Calculated properties

the aqueous half-reaction [TeOF(OH)4]⁻ + 2 H⁺ + 2 e⁻ ⇌ [TeOF(OH)2]⁻ + 2 H2O by r²SCAN-D4/SMD//B3LYP-D4 with no outer waters (remark: the same calculation in ωB97M-V/SMD missed its lab check; the method's mean absolute error on like measurements is 0.26 V) -> standard electrode potential vs SHE 0.91 V
non-crystalline In–Ga–Zn oxide with [In]:[Ga]:[Zn] = 2:1:3, O atom (bonded to 3 In and 2 Zn; to 3 In and 1 Zn without the defect; 3.14 Å from the defect) at an O vacancy (charge +2; the missing O was bonded to 2 In and 2 Zn; nearest metals Zn at 1.8 Å, In at 2.6 Å, Zn at 2.6 Å, In at 2.7 Å and In at 3.4 Å) by r2SCAN (remark: such values missed their lab check; a learned potential made the glass; includes a lasting rearrangement of the glass) -> NQCC C_Q for ¹⁷O -1.73 MHz, EFG tensor asymmetry 0.49
the aqueous cleavage of the Si-O bond of Si(OH)3-OSn(OH)3 (a cluster model of a silicate of Sn) by HF, 3 further explicit waters, etchant at 1 mol/L, associative path by ωB97M-V/SMD//B3LYP-D4 (remark: this method missed its lab check; the metal has fewer neighbors than in many solids, so may react far more easily than its film; the metal may hold too few waters; forms with a further bridge, which can be much lower, were left out) -> Δ‡G at 25 °C (greatest increase from the reactants or any preceding local minimum) 46.3 kJ mol⁻¹, log10 k (Eyring, per bond, k in s⁻¹, 25 °C, 1 M etchant) 4.7
clean TiN(100), Si atom (in C2H6ClSi; bonded to 2 C and Cl, and to Ti of the surface) of reacted SiMe2Cl2 (split into C2H6ClSi (on Ti) and Cl (on Ti)), adsorbed at a surface density of 0.86 × 10¹⁴ per cm² by RPBE ΔSCF on r²SCAN+rVV10 geometries (remark: not checked against measurements; other products may be lower) -> core-level Si 2p3/2 binding-energy shift (relative to Si bonded to 2 C and 2 Cl in gaseous SiMe2Cl2, after adding the adsorbate-free surface's work function) -5.14 eV
the gas-phase oxidative addition Mo(C6H6)(CO)2 + CH3CH2I → Mo(C2H5)(C6H6)I(CO)2 by transition-state theory with Eckart tunneling on PW6B95-D3(BJ)//ωB97X-D3(BJ) (remark: the same calculation in ωB97M-V missed its lab check on rates; may be far slower at low pressure; backside and radical paths weren't searched) -> log10 k at 100 °C (high-pressure limit, k in cm³ molecule⁻¹ s⁻¹) -17.2, log10 k at 200 °C (high-pressure limit, k in cm³ molecule⁻¹ s⁻¹) -16.8, log10 k at 300 °C (high-pressure limit, k in cm³ molecule⁻¹ s⁻¹) -16.5, log10 k at 400 °C (high-pressure limit, k in cm³ molecule⁻¹ s⁻¹) -16.3
CH3CH2I adsorbed on Mo(110) precovered with 1.1 PhMe per nm², 1.75 nm² cell by r²SCAN+rVV10//rev-vdW-DF2 (remark: the same calculation in rev-vdW-DF2 missed its lab check on clean surfaces) -> adsorption energy (negative values indicate binding) -1.43 eV
NH2/H-terminated GaN(10-10) (one NH2 on each surface Ga, one H on each surface N), band of the rock of NH2 bonded to Ga (mixed with the wag of NH2 bonded to Ga and Hf; twist of NH2 bonded to Ga and Hf; the higher in wavenumber of 2 such; one mode per cell) at the reacting site after the step N-H* + HfCl4 → N-HfCl3* + HCl, lateral cell size 1.0 nm² by r²SCAN+rVV10 (remark: the product may have lower forms) -> band composition (share of the assigned motion) 35 %
amorphous In-Ga-Zn oxide (In:Ga:Zn = 5:1:3), O atom (bonded to 2 In and 1 Zn; 3.91 Å from the defect) at an O vacancy holding one H (charge -1; as H on metal; the missing O was bonded to 2 In and 2 Zn; nearest metals In at 1.7 Å, In at 2.0 Å, Zn at 2.3 Å, Zn at 2.9 Å and Ga at 3.6 Å) by r2SCAN (remark: such values missed their lab check; a learned potential made the glass; it may ionize in a larger cell; metals trap two of the electrons, and in HSE06 such forms are almost never as stable as charge +1) -> NQCC C_Q for ¹⁷O 5.24 MHz, EFG tensor asymmetry 0.46
antiferrodistortive STO, Co_Ti defect, charge 0, spin 1/2, about C1 symmetry, nucleus: Sr with 12 O at 2.68 to 2.83 Å, 3.33 Å from the atom with the most spin by DD-PBE0 on HSE06 geometries (remark: some of the distortion may be the host's own; the isotropic part lacks core polarization) -> isotropic ⁸⁷Sr hyperfine coupling constant -1.90 MHz, b(⁸⁷Sr) (hyperfine convention A∥ = a + 2b) -0.41 MHz
polar orthorhombic (Pca21) ZrO2 with N on 3.12% of the anion sites and compensating vacancies on 1.56% of the O sites, (111) film at -2% biaxial strain, Zr32O61N2 cell, uniform polarization reversal with the polar and spacer layers swapping roles by LDA (remark: not checked against measurements) -> polarisation switching barrier 53.6 meV per formula unit, energy of the switched state relative to the initial state, with the dopant sites unchanged 45.3 meV per formula unit, Ps along c (ΔP/2) 56.0 μC/cm²
a-AlN, reaction Al-N + H2S → Al-SH + H-N of one molecule with one Al-N bond, at one 1.81 Å bond picked for a low transition state and for a low product, with the attacked Al bonded to 4 N, and the leaving N to 4 Al at angles of 86°, 109° and 126° to the bond, with the molecule beside it, before it reacts by r²SCAN+rVV10 (remark: a learned potential made the glass; other bonds change too) -> Al(attacked)–N(leaving) distance 1.83 angstrom, Al–S_mol distance at the attacked Al 2.42 angstrom, r(S_mol···H_transferred) 1.37 angstrom, r(leaving N···transferred H) 3.02 angstrom
reaction TiCpCl3(g) + 2 SiCl4(g) + 13 H2(g) → TiSi2(s) + 5 CH4(g) + 11 HCl(g) by ωB97M-V with measured sublimation enthalpies and rev-vdW-DF2's formation energy of the solid (remark: this method missed its lab check) -> enthalpy change of the reaction at 298 K 2.86 eV
reaction Ru(EtCp)2* → Ru(EtCp)* + (EtCp)* on Ru(10-15) precovered with 5.9 O per nm², simulation cell of 1.69 nm² in the surface plane by harmonic transition-state theory on rev-vdW-DF2 (remark: this method missed its lab check on clean surfaces' barriers; the layer rearranges into a higher form than its reference, and a lower one may exist; an adsorbate's ring lies on the surface, and has nearly left its metal; an adsorbed state may be short-lived; the search may have missed a lower arrangement of the layer; may be too fast, as any rise to the separated fragments isn't counted) -> lg(k_fwd/s⁻¹) at 200 °C 7.7, lg(k_fwd/s⁻¹) at 300 °C 8.7, lg(k_fwd/s⁻¹) at 400 °C 9.4
scandium (Sc) in P6_3/mmc, mode I cleavage on (10-11) by r2SCAN (remark: this method missed its lab check; a lower, probably false magnetic state was set aside; leaves out plastic flow and lattice trapping) -> minimum Griffith mode-I fracture toughness over crack-front directions 0.442 MPa m^0.5, Griffith K_Ic for the toughest crack-front direction 0.454 MPa m^0.5
bare Rh(111), band of the symmetric C-H stretch of CH3 bonded to Al (one mode per cell) at the reacting site before the step Cl* + AlMe2* → AlMe2Cl (earlier: AlMe2Cl monomer dissociates at its bond to Cl), 1.0 nm² cell by r²SCAN+rVV10 (remark: not checked against measurements) -> per-cell infrared absorption intensity for light polarized normal to the surface 3.8 km/mol
the reaction Pt(CH3)3(Cp)* → Pt(cyclo[CCHCHCHCH])(CH3)3* + H* on Si-terminated PtSi(011) (axes b < a < c) precovered with 3.8 CH3 per nm², 1.58 nm² cell by r²SCAN+rVV10//rev-vdW-DF2 (remark: the same calculation in rev-vdW-DF2 missed its lab check on clean surfaces' barriers; it binds differently on the clean surface) -> change in apparent activation energy relative to the clean surface, both measured from the gas phase -0.26 eV
initially bare GaAs(110), after adsorbing 17.7 Cl per nm², removal of one surface atom as AsCl3(g), 1.35 nm² cell by RPBE//r²SCAN+rVV10 (remark: not checked against measurements; a rebuilt layer, which a real surface needn't reach; an upper bound) -> energy cost of removal at the easiest site found, with any ligands abstracted from the surface -0.55 eV
wurtzite zinc(II) oxide in P6_3mc, Cu_Zn-In_Zn complex, most stable configuration of each charge state by HSE06 (remark: a doubtful electronic state; not checked against measurements) -> ΔE^f (q = +1, EF = Ev, hydrostatic, ΔV/V0 = -1.5%) 112 meV, ΔE^f (q = +1, EF = Ev, hydrostatic, ΔV/V0 = +1.5%) -108 meV, formation energy at +2% (001) biaxial strain relative to the unstrained crystal, charge state +1, Fermi level at the valence band maximum -260 meV, E_form(ε = -1%) − E_form(ε = 0), uniaxial σ ∥ [100], q = +1, EF = EV, lowest-energy orientation 42 meV, E_form(ε = +1%) − E_form(ε = 0), uniaxial σ ∥ [100], q = +1, EF = EV, lowest-energy orientation -36 meV
non-crystalline In–Ga–Zn oxide with [In]:[Ga]:[Zn] = 1:1:2, O atom (neighbours Ga at 1.81 Å (which has 4 O), Zn at 1.96 Å (4 O), In at 2.02 Å (5 O)), undefected host, quenched structure no. 8, broadening width 1 eV, energies corrected to reproduce the experimental peak in ZnO by r²SCAN with a full core hole (remark: not checked against measurements; a learned potential made the glass) -> absolute height of the 1st of 2 peaks in the oxygen K-edge absorption spectrum 0.61 Mb, absolute height of the 2nd of 2 peaks in the oxygen K-edge absorption spectrum 1.10 Mb
AlH2F on the Al-terminated (110) surface of D0₂₃ ZrAl3 by detailed balance with unit sticking on r²SCAN+rVV10//rev-vdW-DF2 (remark: the same calculation in rev-vdW-DF2 missed its lab check on binding energies) -> log10 of the desorption rate constant in s⁻¹ at 200 °C -6.9, log10 of the desorption rate constant in s⁻¹ at 300 °C -2.8, log10 of the desorption rate constant in s⁻¹ at 400 °C 0.1
Ge in Fd-3m, interstitial Ti at the 30° Shockley partial, Burgers vector 1/6⟨112⟩, line along ⟨110⟩, glide plane (111), core structure: glide set, with its core atoms paired along the line, one defect per 16.1 Å of line by HSE06 on r²SCAN geometries (remark: the same calculation in r2SCAN missed its lab check in Si; an electronic state is unsure) -> defect–dislocation binding energy at EF = EV + 0.11 eV, positive for attraction 0.20 eV, defect–dislocation binding energy at EF = EV + 0.61 eV, positive for attraction 0.42 eV
hafnia (HfO2) in Pca2_1, Al_Hf-Al_Hf complex, charge -1, spin 1/2, about C1 symmetry, nucleus: O with 1 Al at 2.03 Å, 2 Hf at 2.05 to 2.16 Å and 1 O at 2.23 Å, 2.23 Å from the atom with the most spin by HSE06 (remark: this charge is never the stable one; the electron may be partly the host's own) -> atomic p spin population ρp (PAW sphere) 0.202 electrons
gaseous IrCp(CO)(N2), name: carbonyl(cyclopentadienyl)(dinitrogen)iridium by G0W0@ωB97X-D3(BJ)//ωB97X-D3(BJ) (remark: not checked against measurements) -> EB of occupied level 19 (numbered from the HOMO, degenerate levels grouped) 23.1 eV, EB of occupied level 20 (numbered from the HOMO, degenerate levels grouped) 27.6 eV, EB of occupied level 21 (numbered from the HOMO, degenerate levels grouped) 33.6 eV, EB of occupied level 22 (numbered from the HOMO, degenerate levels grouped) 34.2 eV
one H captured at an O vacancy in the amorphous phase of In2O3 (cells of 150 atoms), site-averaged by DD-PBE0 + transition-state theory with r²SCAN prefactors (remark: a learned potential made the glass; not checked against measurements; in r2SCAN it would probably ionise first at most sites) -> lg(k/s⁻¹) for the lowest-barrier H jump from metal to metal at 100 °C in charge state +1 -3.7, lg(k/s⁻¹) for the lowest-barrier H jump from metal to metal at 250 °C in charge state +1 1.1, lg(k/s⁻¹) for the lowest-barrier H jump from metal to metal at 400 °C in charge state +1 3.8